## radium lanthanum aluminum oxide (RaLa2Al2O7) in I4/mmm, temperature: 300
DFT-r2SCAN results
κ_L along c at 300 K (r2SCAN-BTE): 4.32 W/(m K)